| crystal | symmetry | system | method | remark | result | lab value |
|---|---|---|---|---|---|---|
| Ag2HgSnS4 | Pmn21 | - | r2SCAN+rVV10 | - | mercury electric field gradient (V_zz) -4.93 ×10²¹ V/m²; asymmetry parameter of the electric field gradient at Hg 0.85; Hg quadrupolar coupling magnitude 46.2 MHz; highest pure quadrupole resonance frequency of mercury 25.7 MHz | - |
| tetragonal ordered BeTe0.6Se0.4 | I-4m2 | - | r2SCAN + spin-orbit coupling | - | intrinsic carrier conc. (T = 900 K) 1.2e+14 cm^-3 | - |
| orthorhombic Ti3VAl2 | Cmmm | - | r2SCAN | - | magnon stiffness constant D 1030 meV Å²; exchange stiffness constant A_ex 3.5 pJ/m | - |
| amorphous Sb15Se74.8S10.2 | - | - | HSE06 | a learned potential made the glass; the network and its density may be an artifact of the potential | computed gap without tail states 2.118 eV | - |
| monoclinic NiAuSb4 | P2_1/c | recoil-free γ-ray resonance absorption by gold-197 | r2SCAN | - | Mössbauer quadrupole splitting of gold 0.38 mm/s; gold electric field gradient (V_zz) 3.34 ×10²¹ V/m²; asymmetry parameter of the electric field gradient at Au 0.67 | - |
| hexagonal PtZn2Ga | P6_3/mmc | - | r2SCAN | - | platinum electric field gradient (V_zz) -10.3 ×10²¹ V/m²; asymmetry parameter of the electric field gradient at Pt 0.00 | - |
| Y2CoNiC | P4/mmm | - | r2SCAN + spin-orbit coupling | - | m_L(Ni) with spins along the c direction 0.030 μB; Co orbital moment for magnetization along the a axis 0.040 μB; Ni orbital moment for magnetization along the a axis 0.026 μB | - |
| Pd2Ag3Au | Cmmm | - | r2SCAN | - | gold electric field gradient (V_zz) 8.98 ×10²¹ V/m²; asymmetry parameter of the electric field gradient at Au 0.02 | - |
| tetragonal K2PbP4O12 | I-4 | - | r2SCAN | - | single-axis rms displacement u_rms (K, 0 K) 0.067 Å; single-axis rms displacement u_rms (Pb, 0 K) 0.036 Å; single-axis rms displacement u_rms (P, 0 K) 0.045 Å; single-axis rms displacement u_rms (O, 0 K) 0.064 Å | - |
| orthorhombic SrGeSe2 | Pmc2_1 | - | r2SCAN + spin-orbit coupling | The undoped crystal's own electrons and holes change the coefficient by 10 μV/K or more up to 10¹⁸ per cm³ at 900 K, and the second set's often at heavier doping and lower temperature too. Those values hang on the gap, and on giving electrons and holes the same relaxation time. r2SCAN usually makes a gap too narrow. HSE06 gives these bands a gap of 1.07 eV | undoped thermopower at 600 K with ∇T along a 4 μV/K | - |
| orthorhombic Sr2RhIrSn4 | Amm2 | - | r2SCAN | - | asymmetry parameter of the electric field gradient at Rh 0.14; iridium electric field gradient (V_zz) -11.2 ×10²¹ V/m²; asymmetry parameter of the electric field gradient at Ir 0.30; Ir quadrupolar coupling magnitude 222 MHz; highest pure quadrupole resonance frequency of iridium 112 MHz | - |
| ScIr2SiB | I4mm | 193Ir Mössbauer spectrum | r2SCAN | - | Mössbauer quadrupole splitting of iridium 1.83 mm/s; iridium electric field gradient (V_zz) 11.5 ×10²¹ V/m²; asymmetry parameter of the electric field gradient at Ir 0.47 | - |
| Ba3PS | P21/m | - | r2SCAN+rVV10 | - | cell volume per atom 40.6 Å³/atom | - |
| Tl2IrBr2Cl4 | C2/m | - | r2SCAN+rVV10 | - | iridium electric field gradient (V_zz) 2.18 ×10²¹ V/m²; asymmetry parameter of the electric field gradient at Ir 0.67; Ir quadrupolar coupling magnitude 43.1 MHz; highest pure quadrupole resonance frequency of iridium 23.1 MHz | - |
| orthorhombic TaPt5 | Cmmm | - | r2SCAN | - | asymmetry parameter of the electric field gradient at Ta 0.57 | - |
| Sc2MgCu2Au2Al | P-4m2 | 197Au Mössbauer spectrum | r2SCAN | - | Mössbauer quadrupole splitting of gold 0.63 mm/s; gold electric field gradient (V_zz) 5.72 ×10²¹ V/m²; asymmetry parameter of the electric field gradient at Au 0.43 | - |
| trigonal GeSiTe3 | P-31m | neutral Ge-site vacancy, Ge-rich | r2SCAN+rVV10 | - | E_f 1.43 eV | - |
| Na3Mg2RhO6 | C2/m | - | r2SCAN + spin-orbit coupling | - | anisotropy constant K 1.35 MJ/m³; magnetic anisotropy ΔE 1.1 meV per magnetic atom | - |
| cubic Sr2ZnFeO6 | Fm-3m | - | r2SCAN | - | T_C 104 K; T_MF 111 K; Weiss constant θ 111 K; magnon band width 17 meV | - |
| monoclinic KTl2IrBr8 | P2/m | - | r2SCAN+rVV10 | - | iridium electric field gradient (V_zz) 8.37 ×10²¹ V/m²; asymmetry parameter of the electric field gradient at Ir 0.10; Ir quadrupolar coupling magnitude 165 MHz; highest pure quadrupole resonance frequency of iridium 82.8 MHz | - |
| pyrite-type OsS2 | - | on the r2SCAN structure | G0W0 from r2SCAN | - | computed E_gap 0.29 eV | optical gap 2.0 eV (pyrite, polycrystal) |
| Sc2PtSi | P21/m | - | r2SCAN | - | platinum electric field gradient (V_zz) 41.8 ×10²¹ V/m²; asymmetry parameter of the electric field gradient at Pt 0.14 | - |
| monoclinic Pd4Pt3Au | C2/m | recoil-free γ-ray resonance absorption by gold-197 | r2SCAN | - | Mössbauer quadrupole splitting of gold -0.07 mm/s; gold electric field gradient (V_zz) -0.65 ×10²¹ V/m²; asymmetry parameter of the electric field gradient at Au 0.14 | - |
| tetragonal Ca2AuZn4Si3 | P-4m2 | - | r2SCAN | - | gold electric field gradient (V_zz) -14.5 ×10²¹ V/m²; asymmetry parameter of the electric field gradient at Au 0.00 | - |
| tetragonal Ba4Ga4Al | P4_2/n | - | r2SCAN | - | ρ × λ (worst axis) 405 ×10⁻¹⁶ Ω m² | - |
| 1T-PtS2 | - | S-site vacancy | HSE06 | - | E(−1/0) - E_VBM 0.77 eV; E_CBM - E(−1/0) 0.46 eV | - |
| MgAl2GeN4 | I-42m | - | r2SCAN | - | maximum Pockels coefficient r_max 0.48 pm/V; largest EO figure of merit n³r 4.50 pm/V; maximum electro-optic figure of merit n³r/ε (ε along the field) 0.53 pm/V | - |
| rhombohedral Sr6PdAu | R-3 | - | r2SCAN | - | Pd quadrupolar coupling magnitude 23.5 MHz; highest pure quadrupole resonance frequency of palladium 7.06 MHz; gold electric field gradient (V_zz) 3.36 ×10²¹ V/m²; asymmetry parameter of the electric field gradient at Au 0.00; Au quadrupolar coupling magnitude 44.4 MHz; highest pure quadrupole resonance frequency of gold 22.2 MHz | - |
| orthorhombic Ca3Pt4Ge4 | Immm | - | r2SCAN | - | platinum electric field gradient (V_zz) -18.7 ×10²¹ V/m²; asymmetry parameter of the electric field gradient at Pt 0.46 | - |
| trigonal BaMg5Sb4 | P-3m1 | p-type transport | r2SCAN + spin-orbit coupling | The undoped crystal's own electrons and holes change the coefficient by 10 μV/K or more up to 10¹⁸ per cm³ at 600 K and up to 10¹⁹ at 900 K, and the second set's often at heavier doping and lower temperature too. Those values, of which some even have their sign reversed, hang on the gap, and on giving electrons and holes the same relaxation time. r2SCAN usually makes a gap too narrow. HSE06 gives these bands a gap of 0.65 eV | (PF/τ)_max (300 K) 3.4 ×10¹⁰ W/(m K² s); (PF/τ)_max (600 K) 10 ×10¹⁰ W/(m K² s); (PF/τ)_max (900 K) 18 ×10¹⁰ W/(m K² s) | - |
| monoclinic ordered WSe0.5S1.5 | Pm | vanadium substitutional on W, site 1b at 0.49 0.5 1.0 | HSE06 | - | E(−1/0) - E_VBM 0.10 eV; E_CBM - E(−1/0) 1.44 eV | - |
| triclinic CdCl6 | P-1 | - | r2SCAN+rVV10 shifted to the HSE06 gap | - | ν_d 19 | - |